Task: estimate the optB88-vdW result for v(Pd)^0 (site 3 of 3) in La2Pd4Ga3Al in #115 (30-atom simulation cell).
Answer: density of electronic states g(E) within roughly 0.4 eV on either side of the Fermi level 0.695 states/eV per atom

Q: What does GGA-PBEsol give for a neutral Ni vacancy (site 4 of 5) in Ni14GaAl in P4/mmm (32-atom cell)?
A: The density of electronic states g(E) within roughly 0.4 eV on either side of the Fermi level is 1.334 states/eV per atom, the spin polarization around the Fermi energy is -39.63 %, the net spin magnetic moment per cell is 10.63 μB and the largest local spin magnetic moment μ_spin is 0.568 μB.

Q: What does optB88-vdW give for Ca3Pt7Cu2 in #12?
A: The density of electronic states g(E) within roughly 0.4 eV on either side of the Fermi level is 0.531 states/eV per atom.

Q: What does r²SCAN give for Ca6Pt2Au in #162?
A: The density of electronic states g(E) within roughly 0.4 eV on either side of the Fermi level is 0.495 states/eV per atom.

Task: estimate the HISS result for La2Cu3ZnAl4 in #115.
Answer: density of electronic states g(E) within roughly 0.4 eV on either side of the Fermi level 0.435 states/eV per atom

Task: estimate the r2SCAN+SOC result for a neutral Hf-on-Nb antisite (next to 4 C and 2 N) in Hf4Nb2C3N3 in P2/m (24-atom cell).
Answer: density of electronic states g(E) within roughly 0.4 eV on either side of the Fermi level 0.276 states/eV per atom

Task: estimate the AM05 result for BaZnSn2 in C2/c (remark: doubtful).
Answer: density of electronic states g(E) within roughly 0.4 eV on either side of the Fermi level 0.289 states/eV per atom

Task: estimate the LDA result for Rh(Nb) in beta-Nb2C (1 of 18 replaced).
Answer: density of electronic states g(E) within roughly 0.4 eV on either side of the Fermi level 0.482 states/eV per atom

Q: What does HSE12 give for W(Mo)^0 (site 4 of 4) in W2Mo4C5Si in #156 (48-atom simulation cell)?
A: The density of electronic states g(E) within roughly 0.4 eV on either side of the Fermi level is 0.215 states/eV per atom.

Task: estimate the HSE06 result for Cu(Al)^0 in BaCu2Al3 in #191 (36-atom simulation cell).
Answer: density of electronic states g(E) within roughly 0.4 eV on either side of the Fermi level 0.329 states/eV per atom

Task: estimate the OFR2 result for CaNb11Au4 in #9 (far configuration).
Answer: density of electronic states g(E) within roughly 0.4 eV on either side of the Fermi level 1.009 states/eV per atom

Task: estimate the HSE06 result for Ge(Pd) in L12 PdCu3 in #221 (1 of 8 replaced).
Answer: density of electronic states g(E) within roughly 0.4 eV on either side of the Fermi level 0.221 states/eV per atom